DFT results

With HSE06, we obtain for an interstitial H defect in the near-interface region of a SiO2/4H-SiC(1-100) stack (0.9 Å from interface 1 in a-SiO2, bonded to 1 O for q = +1 and to 1 O for q = -1) (remark: one site in one model; the H stays a proton, with its electrons on the stack's own atoms; this method missed its lab check) an isotropic C-13 hyperfine coupling of the atom with the most spin (charge state 0) of 114.4 MHz.